{"formula": "tetragonal LiBF4", "sg": "I41/amd", "case": "compare: structure", "xc": "PBE against the same structure", "ΔE_PBE relative to the trial's reported lower-energy structure [meV/atom]": 44}
{"formula": "tetragonal ThCl4", "sg": "I41/amd", "case": "compare: structure", "xc": "PBE against the same structure", "ΔE_PBE relative to the trial's reported lower-energy structure [meV/atom]": 9}
{"formula": "B2 NiGa", "sg": "Pm-3m", "case": "compare: structure", "xc": "PBE against the same structure", "ΔE_PBE relative to the trial's reported lower-energy structure [meV/atom]": 47}